First-principles data

We ran rev-vdW-DF2 on Nb substituting for Ta in TaRhSi (Pnma) (1 in 8) (remark: doubtful: it includes the strain energy of another functional's geometry) and found that its ΔE_sub is -0.13 eV. We ran DFT-PBEsol on the (0001) surface of CmCl3 (P63/m) (8.2 Å film) and found that its electron affinity χ is 4.44 eV. When a substitutional fluorine impurity at the oxygen site (FO) (site 4 of 4) in Ta₂LuYO₈ (C2) (with 12.5% fluorine) is calculated with DFT-r2SCAN, the total spin moment per cell is 1 μB and the max. atomic spin moment ms is 0.569 μB. When In₃MgLa₂Sr₂ (R3m) is calculated with r²SCAN+SOC (remark: doubtful: it includes the strain energy of another functional's geometry), the ΔEf is -0.47 eV/atom. When the neutral lutetium vacancy (VLu) in SnRhLu (P31m) (27-atom supercell, elemental reference states) is calculated with DFT-HSE06 (remark: doubtful: it includes the strain energy of another functional's geometry), the E_f is 3.92 eV. When Na₂LiBa₃SbBi₂ (Amm2) is calculated with DFT-PBEsol, the aggregate compressional wave velocity VP is 3.092 km s⁻¹, the polycrystalline transverse sound velocity is 1.833 km s⁻¹ and the Debye temperature from elastic constants is 185.9 K. We ran DFT-PBEsol on a substitutional phosphorus impurity at the arsenic site (PAs) (8-fold site) in Rh₄CaAs₃ (P4/mmm) (1-in-12 replacement) and found that its ΔE_sub is -0.74 eV. We ran DFT-r2SCAN on CaPt2In (P63/mmc) and found that its DOS within ~0.2 eV of EF is 0.384 states/eV per atom. We ran DFT-PBEsol on the (001) facet of PtNi (I4₁/amd) (5.7 Å thick film) and found that its mean nearest-neighbor separation is 2.566 Å, its film thickness measured between the outermost atomic centers is 3.765 Å and its shortest nearest-neighbor distance is 2.544 Å. When Cs4IrSO3 (Cm) is calculated with DFT-PBEsol, the cell volume per atom is 27.9 Å³ per atom. We ran MACE-MPA-0 (machine-learned potential) on Nb₄Ta₃CN₆ (I4mm) and found that its isotropic shear modulus μ (Hill approximation) is 96.87 GPa, its modulus of elasticity (Hill average) is 262.8 GPa, its elastic stiffness coefficient c11 is 471.5 GPa, its elastic stiffness coefficient c12 is 340.1 GPa, its elastic stiffness coefficient c13 is 221.5 GPa and its elastic stiffness coefficient c33 is 342.1 GPa. When ordered Al₁.₇₅Ga₀.₂₅NP (P1) is calculated with DFT-r2SCAN, the electron effective mass m* is 0.42 m_0. We ran vdW-DF2 on a substitutional antimony impurity at the arsenic site (SbAs) (site 1 of 3) in ordered MoAs₀.₇₅P₀.₂₅ (Pm) (1-in-12 replacement) (remark: doubtful: it includes the strain energy of another functional's geometry) and found that its ΔE_sub is 1.15 eV. We ran r²SCAN+SOC on the (001) facet of PtTa₈ (Fmmm) (20.5 Å thick film) and found that its specific surface energy is 2.96 J/m². We ran r²SCAN+SOC on the (100) surface of CaMgBi (I4/mmm) (9.0 Å film) and found that its DOS within ~0.2 eV of EF is 0.343 states/eV per atom. When Ir₃Mn (P6₃/mmc) is calculated with DFT-PBEsol (remark: not the ground state), the K0 is 319 GPa. When the (112̄0) facet of SrBaSbI (R3m) (4.9 Å thick film) is calculated with MS1, the electron affinity χ is 1.90 eV. We ran OFR2 on a substitutional scandium impurity at the niobium site (ScNb) (site 3 of 3) in Nb₅Si₃ (pentaniobium trisilicide) (I4/mcm) (with 10% scandium) and found that its DOS within ~0.4 eV of EF is 0.388 states/eV per atom. We ran DFT-PBEsol on a substitutional germanium impurity at the silicon site (GeSi) in Pd₂NpSi₂ (I4/mmm) (1-in-10 replacement) (remark: not the ground state) and found that its DOS within ~0.4 eV of EF is 1.657 states/eV per atom, its spin polarization near the Fermi level is 61.37 %, its total spin moment per cell is 18.63 μB and its max. atomic spin moment ms is 3.435 μB. When a substitutional copper impurity at the silicon site (CuSi) in gupeiite (triiron silicide) (with 25% copper) is calculated with DFT-r2SCAN, the DOS within ~0.4 eV of EF is 0.726 states/eV per atom, the spin polarization near the Fermi level is -43.43 %, the total spin moment per cell is 27.03 μB and the max. atomic spin moment ms is 2.542 μB. When Co₂Ti₃Si₃ (Cmcm) is calculated with DFT-r2SCAN, the cell volume per atom is 13.4 Å³ per atom. We ran rVV10 on the neutral selenium vacancy (VSe) (site 2 of 2) in ordered HfS₁.₆Se₀.₄ (P3m1) (calculated in a cell of 45 atoms) (remark: doubtful: the moment doesn't fit the electron count, so bands are partly filled on this k-mesh) and found that its total spin moment per cell is 1.28 μB and its max. atomic spin moment ms is 0.166 μB. When a slab cut parallel to the (101) plane of Cu₃AgPd₂ (≈8-Å-thick layer, film plane {310} in the underlying cubic frame, outermost Cu exchanged for Li) is calculated with DFT-r2SCAN, the DOS within ~0.2 eV of EF is 0.315 states/eV per atom. We ran rVV10 on the neutral sulfur vacancy (VS) (site 6 of 7) in Sn₃ZrS₇Se (Pm) (36-atom supercell, elemental reference states) and found that its E_f is 1.39 eV.